| Crystal | Symmetry | Functional | Remark | Result |
|---|---|---|---|---|
| KMnBr2Cl2 | R-3 | DFT-PBE | - | largest atomic magnetic moment 3.46 Bohr magnetons; μ_0M_s 0.23 T; energy gain of the FM state over the most stable alternative spin configuration 31 meV per magnetic atom |
| CeScS<sub>2</sub> | #164 | DFT-PBE | - | largest atomic magnetic moment 0.87 Bohr magnetons; μ_0M_s 0.16 T; Fermi-level spin polarization magnitude 57 %; energy gain of the FM state over the most stable alternative spin configuration 1 meV per magnetic atom |
| BaLaNiCoO6 | R-3 | r²SCAN+U | - | largest atomic magnetic moment 2.36 Bohr magnetons; μ_0M_s 0.10 T; energy gain of the FM state over the most stable alternative spin configuration -4 meV per magnetic atom |
| CrTeBr | #156 | r²SCAN+rVV10 | the magnetic order is undecided | largest atomic magnetic moment 3.16 Bohr magnetons; μ_0M_s 0.44 T; energy gain of the FM state over the most stable alternative spin configuration 1 meV per magnetic atom |